Calculated properties

formula	space group	system	theory	result
Cs2InSb (cesium indium antimonide)	P21/m, #11	-	r²SCAN	average volume per atom 49.7 Å3/atom
ordered Hg0.2Zn0.8S0.4Te0.6	R3m, #160	-	WC	computed energy band gap 0.00 eV
Sc8HfP6 (scandium hafnium phosphide)	R-3, #148	P = 1.5 GPa	r²SCAN	B_0 81 GPa
CoNi4Cu3 intermetallic	P2/m, #10	-	WC	density of states N(E) averaged over approximately E_F ± 0.2 eV 1.120 states/eV per atom; spin polarization near the Fermi level -61.62 %; maximum site-projected spin moment 1.719 Bohr magnetons